Computed values

indium gallium zinc oxide [P2/m], aluminum substituting for gallium complexed with a fluorine interstitial, Ga and Zn ordered in rows, charge +2, spin 3/2, about C1 symmetry, nucleus: F with 1 Al at 1.84 Å and 2 Zn at 2.01 to 2.03 Å, part of the defect, 2.28 Å from the atom with the most spin
functional: HSE06
remark: in a test radical the isotropic part was over 25% off the all-electron value
smallest-magnitude ¹⁹F HFC tensor principal component: 10.2 MHz
intermediate-magnitude principal value of the ¹⁹F hyperfine tensor: -13.5 MHz
principal value of A(¹⁹F) with the largest magnitude: 28.2 MHz
core-polarisation correction to a_iso(¹⁹F): -13.1 MHz

monoclinic zirconium(IV) oxide, fluorine interstitial complexed with a hydrogen interstitial, charge +1, spin 1/2, about C1 symmetry, nucleus: F with 2 O at 2.14 to 2.31 Å and 3 Zr at 2.25 to 2.47 Å, part of the defect, 2.14 Å from the atom with the most spin
functional: HSE06
remark: in a test radical the isotropic part was over 25% off the all-electron value
smallest-magnitude ¹⁹F HFC tensor principal component: 161 MHz
intermediate-magnitude principal value of the ¹⁹F hyperfine tensor: 166 MHz
principal value of A(¹⁹F) with the largest magnitude: 615 MHz
core-polarisation correction to a_iso(¹⁹F): -103 MHz